interstitial O near the interface of amorphous Al2O3 on amorphous InGaZnO4 (0.9 Å into the amorphous Al2O3 from interface 2, bonded to 2 O at charge +2, bonded to 3 Al at charge -2) was studied in DFT-HSE06 (remark: one site in one model; a metastable level; not converged with the cell's size; this method missed its lab check), where its thermodynamic charge-state transition energy (0/-1) measured from the valence band top of amorphous InGaZnO$_{4}$ equals 2.59 eV, its CTL (0/-1) depth below the a-InGaZnO$_{4}$ CBM equals 0.03 eV, its thermodynamic charge-state transition energy (0/-1) measured from the valence band top of amorphous Al$_{2}$O$_{3}$ equals 2.43 eV and its CTL (0/-1) depth below the a-Al$_{2}$O$_{3}$ CBM equals 3.01 eV. Within TASK, the Zn_Si substitutional defect near the amorphous SiO$_{2}$–amorphous InGaZnO$_{4}$ interface, model 2 (4-coordinated site (all O) in amorphous SiO$_{2}$, 1.6 Å away from interface 2) (remark: one site in one model; a metastable level in HSE06; includes a wider rearrangement of the stack; involves a charge at which the stack's own anions bond to each other; not converged with the cell's size; the same calculation in HSE06 missed its lab check) is found to have a thermodynamic charge-state transition energy (+1/0) measured from the valence band top of amorphous InGaZnO$_{4}$ of 0.33 eV.